Formula, Symmetry, Case, Theory, Remark, Result
Sn2ZnO3 (100), C2/m, 13.3 Å film, DFT (r2SCAN), -, E_surf 0.50 J/m2
SnSi3C4, P-43m, -, DFT-PBEsol, -, theoretical energy band gap 1.68 eV
Si2CGe, Pmc2_1, -, PBE+D3(BJ), -, average DOS within approximately ±0.4 eV of the Fermi level 0.104 states/eV per atom
ordered Hf0.5Ti0.5Si2, Amm2, -, revPBE, doubtful: it includes the strain energy of another functional's geometry, ΔHf -0.53 eV atom⁻¹
CoPtCu, P3m1, "Ru substituting for Co, 25% Ru", DFT-PBEsol, -, a-axis lattice constant 2.645 Å; lattice parameter c 6.355 Å; avg. dopant–NN distance (12 neighbors) 2.622 Å; ΔV_atom/V_atom 1.913 %
CaZn5, P6/mmm, -, DFT-PBEsol, -, theoretical energy band gap 0.00 eV
Sb4SSe2Te3, -, "neutral Te-on-Se antisite defect (6-fold site) in a sheet, 20-atom cell", DFT-PBEsol, doubtful, VBM depth below vacuum 4.87 eV
chalcopyrite In0.5Ga0.5P (110), -, 6.0 Å film, HSE06@PBE, -, VBM depth below vacuum 5.71 eV
KNaTe, Pnma, "(001) surface, 4.6 Å film", DFT (r2SCAN), -, VBM depth below vacuum 3.26 eV
ordered Sc0.5In0.5N, P4/mmm, -, DFT-PBEsol, -, Voigt–Reuss–Hill shear modulus 121.0 GPa; Young's modulus (Voigt–Reuss–Hill average) 300.5 GPa; elastic stiffness constant C11 382.6 GPa; elastic stiffness constant C12 82.69 GPa; elastic stiffness constant C13 127.6 GPa
Li4NF (001), I4_1/a, 4.9 Å film, LAK, doubtful: it includes the strain energy of another functional's geometry, E_surf 0.80 J/m2
GeBiSb3Te7, P3m1, "neutral Te vacancy (site 2 of 7), 36-atom cell", rev-vdW-DF2, -, average outward movement of the atoms coordinating the defect site -0.154 Å; maximum host-atom displacement 0.158 Å
RuCuAl4, I422, -, PET-OMAD-S (machine-learned potential), -, Voigt–Reuss–Hill shear modulus 29.71 GPa; Young's modulus (Voigt–Reuss–Hill average) 80.96 GPa; elastic stiffness constant C11 134.2 GPa; elastic stiffness constant C12 125.2 GPa; elastic stiffness constant C13 49.98 GPa; elastic stiffness constant C33 169.2 GPa
Cu3CdAl8, Cmmm, "neutral Cd-on-Al antisite defect (next to 5 Al, 2 Cd and 2 Cu), 24-atom cell", DFT-PBEsol, -, average outward movement of the atoms coordinating the defect site 0.041 Å; maximum host-atom displacement 0.144 Å
Mg2ZnO3 (10-10), P-3m1, 7.7 Å film, DFT (LDA), -, work function 4.27 eV
TiMo (010), Cmmm, 9.3 Å film, PET-OMat-S (machine-learned potential), -, E_surf 1.94 J/m2
In2Ga5P7, Imm2, -, DFT-PBEsol, -, a-axis lattice constant 3.928 Å; unit-cell parameter b 27.63 Å; lattice parameter c 5.549 Å
RuCoSi2 (001), P2_1, 4.6 Å film, DFT-PBEsol, -, E_surf 2.19 J/m2
MgPtO2, R-3m, "neutral Pt vacancy, 28-atom cell", DFT-PBEsol, -, average DOS within approximately ±0.4 eV of the Fermi level 0.811 states/eV per atom
VNi3Te8, C2/m, -, rVV10, -, average spacing between adjacent layers 5.681 Å
mitrofanovite Pt3Te4 (10-11), -, 10.4 Å film, DFT (r2SCAN), -, average DOS within approximately ±0.2 eV of the Fermi level 0.494 states/eV per atom
BiSbTe3, R3m, "sheet, 1 layer", SevenNet-l3i5+D3(BJ) (machine-learned potential), -, cleavage energy Ecl 0.45 J/m2
zinc-blende CuBr (110), -, 12.1 Å film, DFT-PBE, -, E_surf -0.11 J/m2
ZnCdP2O7, C2, -, DFT-PBE, -, hole conductivity effective mass (directional harmonic mean) 1.681 mₑ
TiH2, -, "(110) film, about 8 Å thick", PBE+SOC, -, average DOS within approximately ±0.2 eV of the Fermi level 0.504 states/eV per atom
CsRbGeF6, F-43m, -, DFT-PBE, -, K0 15 GPa
ordered Si0.5Ge0.5 (100), C2/m, "12.8 Å film, hydrogen-capped", PBE0@PBE, -, E_vac − E_CBM 3.09 eV
ScGa2In3N6, C2/m, -, LAK, doubtful: it includes the strain energy of another functional's geometry, ScInN2–GaInN2 mixing energy (R-3m endmembers as reference) 9.904 meV atom⁻¹
TiGeO4, Cmmm, -, DFT-PBEsol, -, a-axis lattice constant 6.404 Å; unit-cell parameter b 6.429 Å; lattice parameter c 2.894 Å; D_calc 5.143 g/cm³; mean nearest-neighbour distance 1.912 Å; average distance d_avg from Ti to the 6 nearest atoms 1.948 Å
HfS2, P63mc, "sheet, 4 layers", r2SCAN+rVV10, doubtful, E_vac − E_CBM 5.18 eV
monoclinic InSe, -, "two-dimensional (2D) nanosheet, 1 layer", r2SCAN+D3(BJ), -, mean nearest-neighbour distance 2.651 Å; z_max − z_min of the atomic positions 3.378 Å; a-axis lattice constant 4.037 Å; unit-cell parameter b 11.08 Å
Mn2Co, Fmmm, -, DFT-PBEsol, -, theoretical energy band gap 0.00 eV